Computed values

Tl<sub>3</sub>TeCl (space group No. 12) by PBEsol0 -> calculated band gap 1.28 eV
SrAuPtSi<sub>2</sub> (space group No. 119) by PBEsol -> density of states within about 0.2 eV of the Fermi level 0.470 states/eV per atom, shear modulus (Hill average) 46.02 GPa, Young's modulus (Hill average) 120.8 GPa, elastic constant C11 176.4 GPa, elastic constant C12 55.90 GPa, elastic constant C13 82.67 GPa
Zr2WMo3N6 (space group P312) by PET-OMat-S (machine-learned potential) -> formation energy -0.75 eV per atom
Hf2TiSiC4 (space group P3m1), at 4 GPa by LDA -> volume 13.1 Å³ per atom
Sr<sub>2</sub>Bi<sub>2</sub>O<sub>2</sub>S<sub>3</sub> (space group No. 12) by PBEsol+D3(BJ) (remark: doubtful: it includes the strain energy of another functional's geometry) -> formation energy -1.69 eV per atom
In<sub>2</sub>Al<sub>5</sub>N<sub>4</sub>As<sub>3</sub> (space group No. 8) by PBEsol -> formation energy -0.52 eV per atom
BaAlGaPo4 (space group I222) by TM -> formation energy -0.60 eV per atom
SiO<sub>2</sub> (space group No. 1) by HSE06+BSE -> binding energy of the lowest direct exciton 1.697 eV, refractive index at 589 nm with excitons 1.534 [expt.: SiO2 (quartz, P3121): refractive index = 1.553 (at 589.3 nm, 293 K); SiO2 (α-quartz, P3121): exciton binding energy = 0.6 eV (single crystal, approximate, absorption edge minus first exciton peak)]
RhPS (space group No. 198) by PET-OMAD-S (machine-learned potential) -> volume 14.8 Å³ per atom
Cu<sub>2</sub>SbPS<sub>8</sub> (space group No. 5) by rVV10 (remark: doubtful) -> mean electron effective mass 0.78 electron masses
InAlO<sub>3</sub> (space group No. 31) by r²SCAN -> formation energy -2.26 eV per atom
Pt2Si (space group P-62m) by MS2 -> density of states within about 0.2 eV of the Fermi level 0.206 states/eV per atom
GaB3Sb2As2 (space group Cm), -2% uniaxial strain along [010] by PBEsol -> lowest optical phonon at the zone centre (negative if imaginary) 51.44 cm⁻¹
Sr<sub>4</sub>AsBiO (space group No. 107) by HSE06 -> lattice constant a 4.903 Å, lattice constant c 17.40 Å, density 5.163 g/cm³, mean distance to the nearest neighbour 2.786 Å, mean distance from Sr to its nearest neighbour 2.627 Å
Ag3Rh (space group P63/mmc) by PBEsol -> volume 15.9 Å³ per atom
CaPd<sub>5</sub>Si (space group No. 123) by optB88-vdW -> density of states within about 0.2 eV of the Fermi level 0.318 states/eV per atom